Calculated properties

When Y₂AuSn (space group Amm2) is calculated with r²SCAN, the volume is 26.1 Å³ per atom. We ran r²SCAN on MnCu₂Ag (space group Fm3̄m) and found that its volume is 13.9 Å³ per atom. When Gd₂CoSn₄ (space group Pnma) is calculated with r²SCAN, the volume is 23.7 Å³ per atom. When MnGe2 (space group I4/mcm) is calculated with r²SCAN, the volume is 15.2 Å³ per atom.